Calculated properties

B2CrO6Sc (R-3) (temperature: 300, mass of: Sc, mass: 96.0) was studied in Boltzmann equation in the hybrid HSE06, with Sc's mass set to 96 (remark: without scattering by spins), where its orientationally averaged κ_ph at T = 300 K from the BTE with HSE06 force constants and an artificial mass for one element equals 17.46 W/(m K), its lattice thermal conductivity along the most conductive direction at 300 K from the Boltzmann transport equation (HSE06, atomic mass of one element changed) equals 18.83 W/(m K), its lattice thermal conductivity along the least conductive direction at 300 K (BTE, HSE06, atomic mass of one element changed) equals 14.72 W/(m K), its lattice thermal conductivity anisotropy ratio κ_max/κ_min at 300 K (BTE, HSE06, one element's mass changed) equals 1.28, its average isotopically pure lattice thermal conductivity at 300 K (BTE, HSE06, atomic mass of one element changed) equals 17.64 W/(m K) and its a-axis lattice thermal conductivity at 300 K (BTE, HSE06, atomic mass of one element modified) equals 18.83 W/(m K).
gallium aluminum oxide (GaAlO3) (R-3) (temperature: 300, mass of: Ga, mass: 27.0) was studied in Boltzmann equation in the hybrid HSE06, with Ga's mass set to 27, where its orientationally averaged κ_ph at T = 300 K from the BTE with HSE06 force constants and an artificial mass for one element equals 23.02 W/(m K), its lattice thermal conductivity along the most conductive direction at 300 K from the Boltzmann transport equation (HSE06, atomic mass of one element changed) equals 23.15 W/(m K), its lattice thermal conductivity along the least conductive direction at 300 K (BTE, HSE06, atomic mass of one element changed) equals 22.76 W/(m K), its lattice thermal conductivity anisotropy ratio κ_max/κ_min at 300 K (BTE, HSE06, one element's mass changed) equals 1.02, its average isotopically pure lattice thermal conductivity at 300 K (BTE, HSE06, atomic mass of one element changed) equals 23.11 W/(m K) and its mean relative phonon linewidth at 300 K (BTE, HSE06, one element's mass changed) equals 1.07 %.
Within Boltzmann equation in the hybrid HSE06, with Li's mass set to 1, LiZnP (F-43m) (temperature: 300, mass of: Li, mass: 1.0) is found to have an orientationally averaged κ_ph at T = 300 K from the BTE with HSE06 force constants and an artificial mass for one element of 13.12 W/(m K), a lattice thermal conductivity along the most conductive direction at 300 K from the Boltzmann transport equation (HSE06, atomic mass of one element changed) of 13.12 W/(m K), a lattice thermal conductivity along the least conductive direction at 300 K (BTE, HSE06, atomic mass of one element changed) of 13.12 W/(m K), a lattice thermal conductivity anisotropy ratio κ_max/κ_min at 300 K (BTE, HSE06, one element's mass changed) of 1.00, an average isotopically pure lattice thermal conductivity at 300 K (BTE, HSE06, atomic mass of one element changed) of 13.98 W/(m K) and a mean relative phonon linewidth at 300 K (BTE, HSE06, one element's mass changed) of 2.10 %.
3R-copper aluminum dioxide (temperature: 300, mass of: Al, mass: 69.7) was studied in Boltzmann equation in the hybrid HSE06, with Al's mass set to 69.7, where its orientationally averaged κ_ph at T = 300 K from the BTE with HSE06 force constants and an artificial mass for one element equals 47.37 W/(m K), its lattice thermal conductivity along the most conductive direction at 300 K from the Boltzmann transport equation (HSE06, atomic mass of one element changed) equals 63.87 W/(m K), its lattice thermal conductivity along the least conductive direction at 300 K (BTE, HSE06, atomic mass of one element changed) equals 39.11 W/(m K), its lattice thermal conductivity anisotropy ratio κ_max/κ_min at 300 K (BTE, HSE06, one element's mass changed) equals 1.63, its average isotopically pure lattice thermal conductivity at 300 K (BTE, HSE06, atomic mass of one element changed) equals 48.02 W/(m K) and its mean relative phonon linewidth at 300 K (BTE, HSE06, one element's mass changed) equals 1.10 %.
B3 beryllium monosulfide (temperature: 300, mass of: S, mass: 79.0) was studied in Boltzmann equation in the hybrid HSE06, with S's mass set to 79, where its orientationally averaged κ_ph at T = 300 K from the BTE with HSE06 force constants and an artificial mass for one element equals 178.72 W/(m K), its lattice thermal conductivity along the most conductive direction at 300 K from the Boltzmann transport equation (HSE06, atomic mass of one element changed) equals 178.72 W/(m K), its lattice thermal conductivity along the least conductive direction at 300 K (BTE, HSE06, atomic mass of one element changed) equals 178.72 W/(m K), its lattice thermal conductivity anisotropy ratio κ_max/κ_min at 300 K (BTE, HSE06, one element's mass changed) equals 1.00, its average isotopically pure lattice thermal conductivity at 300 K (BTE, HSE06, atomic mass of one element changed) equals 308.27 W/(m K) and its mean relative phonon linewidth at 300 K (BTE, HSE06, one element's mass changed) equals 0.19 %.
Within Boltzmann equation in the hybrid HSE06, with Co's mass set to 69.7, cobalt aluminum oxide (CoAl3O6) (R3) (temperature: 300, mass of: Co, mass: 69.7) is found to have an orientationally averaged κ_ph at T = 300 K from the BTE with HSE06 force constants and an artificial mass for one element of 34.39 W/(m K), a lattice thermal conductivity along the most conductive direction at 300 K from the Boltzmann transport equation (HSE06, atomic mass of one element changed) of 36.07 W/(m K), a lattice thermal conductivity along the least conductive direction at 300 K (BTE, HSE06, atomic mass of one element changed) of 33.54 W/(m K), a lattice thermal conductivity anisotropy ratio κ_max/κ_min at 300 K (BTE, HSE06, one element's mass changed) of 1.08, an average isotopically pure lattice thermal conductivity at 300 K (BTE, HSE06, atomic mass of one element changed) of 34.41 W/(m K) and a mean relative phonon linewidth at 300 K (BTE, HSE06, one element's mass changed) of 0.60 %.
Within Boltzmann equation in the hybrid HSE06, with Pt's mass set to 47.9, platinum titanium oxide (Pt2TiO6) (P42/mnm) (temperature: 300, mass of: Pt, mass: 47.9) is found to have an orientationally averaged κ_ph at T = 300 K from the BTE with HSE06 force constants and an artificial mass for one element of 36.19 W/(m K), a lattice thermal conductivity along the most conductive direction at 300 K from the Boltzmann transport equation (HSE06, atomic mass of one element changed) of 40.42 W/(m K), a lattice thermal conductivity along the least conductive direction at 300 K (BTE, HSE06, atomic mass of one element changed) of 34.08 W/(m K), a lattice thermal conductivity anisotropy ratio κ_max/κ_min at 300 K (BTE, HSE06, one element's mass changed) of 1.19, an average isotopically pure lattice thermal conductivity at 300 K (BTE, HSE06, atomic mass of one element changed) of 36.75 W/(m K) and a mean relative phonon linewidth at 300 K (BTE, HSE06, one element's mass changed) of 0.67 %.
sodium cuprate(III) (Cmcm) (temperature: 300, mass of: Na, mass: 39.1) was studied in Boltzmann equation in the hybrid HSE06, with Na's mass set to 39.1, where its orientationally averaged κ_ph at T = 300 K from the BTE with HSE06 force constants and an artificial mass for one element equals 6.72 W/(m K), its lattice thermal conductivity along the most conductive direction at 300 K from the Boltzmann transport equation (HSE06, atomic mass of one element changed) equals 14.29 W/(m K), its lattice thermal conductivity along the least conductive direction at 300 K (BTE, HSE06, atomic mass of one element changed) equals 2.46 W/(m K), its lattice thermal conductivity anisotropy ratio κ_max/κ_min at 300 K (BTE, HSE06, one element's mass changed) equals 5.80, its average isotopically pure lattice thermal conductivity at 300 K (BTE, HSE06, atomic mass of one element changed) equals 6.79 W/(m K) and its mean relative phonon linewidth at 300 K (BTE, HSE06, one element's mass changed) equals 3.56 %.
Within Boltzmann equation in the hybrid HSE06, with Zn's mass set to 24.3, N4P2Zn (I-4) (temperature: 300, mass of: Zn, mass: 24.3) is found to have an orientationally averaged κ_ph at T = 300 K from the BTE with HSE06 force constants and an artificial mass for one element of 56.59 W/(m K), a lattice thermal conductivity along the most conductive direction at 300 K from the Boltzmann transport equation (HSE06, atomic mass of one element changed) of 71.24 W/(m K), a lattice thermal conductivity along the least conductive direction at 300 K (BTE, HSE06, atomic mass of one element changed) of 49.26 W/(m K), a lattice thermal conductivity anisotropy ratio κ_max/κ_min at 300 K (BTE, HSE06, one element's mass changed) of 1.45, an average isotopically pure lattice thermal conductivity at 300 K (BTE, HSE06, atomic mass of one element changed) of 57.75 W/(m K) and a mean relative phonon linewidth at 300 K (BTE, HSE06, one element's mass changed) of 0.60 %.
Within Boltzmann equation in the hybrid HSE06, with Zn's mass set to 24.3, chalcopyrite zinc germanium diarsenide (temperature: 300, mass of: Zn, mass: 24.3) is found to have an orientationally averaged κ_ph at T = 300 K from the BTE with HSE06 force constants and an artificial mass for one element of 29.92 W/(m K), a lattice thermal conductivity along the most conductive direction at 300 K from the Boltzmann transport equation (HSE06, atomic mass of one element changed) of 31.46 W/(m K), a lattice thermal conductivity along the least conductive direction at 300 K (BTE, HSE06, atomic mass of one element changed) of 29.15 W/(m K), a lattice thermal conductivity anisotropy ratio κ_max/κ_min at 300 K (BTE, HSE06, one element's mass changed) of 1.08, an average isotopically pure lattice thermal conductivity at 300 K (BTE, HSE06, atomic mass of one element changed) of 30.75 W/(m K) and a mean relative phonon linewidth at 300 K (BTE, HSE06, one element's mass changed) of 0.48 %.
Within Boltzmann equation in the hybrid HSE06, with Sr's mass set to 232, strontium thorium vanadium oxide (SrThV2O8) (I-4) (temperature: 300, mass of: Sr, mass: 232.0) is found to have an orientationally averaged κ_ph at T = 300 K from the BTE with HSE06 force constants and an artificial mass for one element of 3.25 W/(m K), a lattice thermal conductivity along the most conductive direction at 300 K from the Boltzmann transport equation (HSE06, atomic mass of one element changed) of 3.50 W/(m K), a lattice thermal conductivity along the least conductive direction at 300 K (BTE, HSE06, atomic mass of one element changed) of 2.74 W/(m K), a lattice thermal conductivity anisotropy ratio κ_max/κ_min at 300 K (BTE, HSE06, one element's mass changed) of 1.28, an average isotopically pure lattice thermal conductivity at 300 K (BTE, HSE06, atomic mass of one element changed) of 3.25 W/(m K) and a mean relative phonon linewidth at 300 K (BTE, HSE06, one element's mass changed) of 2.28 %.
Within Boltzmann equation in the hybrid HSE06, with Bi's mass set to 45, bismuth magnesium vanadium oxide (BiMgVO5) (P21/c) (temperature: 300, mass of: Bi, mass: 45.0) is found to have an orientationally averaged κ_ph at T = 300 K from the BTE with HSE06 force constants and an artificial mass for one element of 3.26 W/(m K), a lattice thermal conductivity along the most conductive direction at 300 K from the Boltzmann transport equation (HSE06, atomic mass of one element changed) of 3.74 W/(m K), a lattice thermal conductivity along the least conductive direction at 300 K (BTE, HSE06, atomic mass of one element changed) of 2.71 W/(m K), a lattice thermal conductivity anisotropy ratio κ_max/κ_min at 300 K (BTE, HSE06, one element's mass changed) of 1.38, an average isotopically pure lattice thermal conductivity at 300 K (BTE, HSE06, atomic mass of one element changed) of 3.26 W/(m K) and a mean relative phonon linewidth at 300 K (BTE, HSE06, one element's mass changed) of 3.23 %.